Simulation summary

transition-state theory on optB88-vdW//r2SCAN+rVV10 predicts that the reaction O-H* + AlH3(NMe3) → O-AlH2(NMe3)* + H2 (AlH3(NMe3) = trihydrido(trimethylamine)aluminium) at a full inhibitor layer of (dimethylamino)trimethylsilane (bound by SiMe3(NMe2) + H* → SiC3H9* + C2H7N; 2.8 per nm²), less one molecule per cell, on a-SiO₂ (4.1 OH/nm²) (10 Pa gas pressure, 1.45 nm² cell) (remark: not checked against measurements; one patch of a glass that a learned potential made; the slab has a lower form; with estimated vibrations) has a log₁₀ of the net reaction rate per surface site (s⁻¹) at 150 °C, side reactions ignored of -2.0, a log₁₀ of the net reaction rate per surface site (s⁻¹) at 250 °C, side reactions ignored of -1.8 and a log₁₀ of the net reaction rate per surface site (s⁻¹) at 350 °C, side reactions ignored of -1.7.